formula, space group, case, functional, remark, result
Cs2PdHgCl6, I4/mmm, "(100) surface, 7.4 Å film", optB88-vdW, doubtful: it includes the strain energy of another functional's geometry, E_surf 0.30 J/m^2
cadmium carbodiimide, R-3m, "B dopant on a C site, 1-in-16 replacement", DFT-HSE06, doubtful: it includes the strain energy of another functional's geometry, substitution energy E_sub 0.97 eV
Ba2LaAg5S6, C2/m, -, DFT (LDA), -, calculated largest eigenvalue gap in the neighborhood of the Fermi level 1.261 eV; calculated gap between the highest occupied and lowest unoccupied levels 1.261 eV
cotunnite lead dichloride(001), -, 10.0 Å slab, DFT-HSE06, -, E_surf 0.25 J/m^2
FeCo4Ni3, R3m, -, MACE-MPA-0 (machine-learned potential), -, G_VRH 88.13 GPa; Young's modulus E in the Hill approximation 229.0 GPa; elastic tensor component C11 339.4 GPa; elastic tensor component C12 130.5 GPa; elastic tensor component C13 99.65 GPa; elastic tensor component C33 370.5 GPa
IrPdCuGa(110), F-43m, 6.3 Å slab, DFT-r2SCAN, -, avg. NN distance rNN 2.550 Å; slab thickness between the outermost nuclei 4.411 Å; separation of the closest pair of atoms 2.507 Å
Cd5ZnSe4Te2, Cm, "neutral Cd vacancy (site 5 of 5), relative to the pure elements, supercell of 36 atoms", r2SCAN+D3(BJ)-ATM, -, ΔEf 3.31 eV
indium orthovanadate-V, -, "P dopant on an O site (2-fold site), with 6.25% phosphorus", DFT-r2SCAN, -, total spin moment per cell 1 Bohr magnetons; maximum site-projected spin moment 0.799 Bohr magnetons
Hf3CrAl3Ge2, P31m, "neutral Hf interstitial, 27-atom cell, from the pure elements", DFT-HSE06, doubtful: it includes the strain energy of another functional's geometry, ΔEf 5.01 eV
Hf3V2S10, C2/m, -, r2SCAN+D3(BJ), -, ΔEf -1.53 eV per atom
Pd2ZnIn(110), Fm-3m, 11.1 Å slab, DFT-HSE06, doubtful, density of states within about 0.2 eV of the Fermi energy 0.344 states/eV per atom
L12 FePd3, -, "Zr dopant on a Fe site, 1-in-8 replacement", HSE12s, doubtful, total spin moment per cell 32.36 Bohr magnetons
ScVFe2(110), P4/mmm, 10.3 Å slab, vdW-DF3-opt2, -, vacuum work function 4.31 eV
TlAlPo2(100), I4/mcm, 8.6 Å slab, SCAN+rVV10, doubtful: it includes the strain energy of another functional's geometry, E_surf 0.28 J/m^2
shandite-type Pd3Pb2Se2, -, "Sn dopant on a Pb site (6-fold site), 1-in-8 replacement", TM, doubtful: it includes the strain energy of another functional's geometry, substitution energy E_sub -0.08 eV
Mo2CrS2Se4, P3m1, "As substituting for Se (site 2 of 4), 1 in 16", rVV10, doubtful, substitution energy E_sub 1.30 eV